Calculated properties

revTPSS gives TiZrHfCN₂ [Amm2] (remark: doubtful: it includes the strain energy of another functional's geometry) an excess enthalpy over a mechanical mixture of I4mm HfZr₂CN₂ and I4mm HfTi₂CN₂ of 32.62 meV/atom.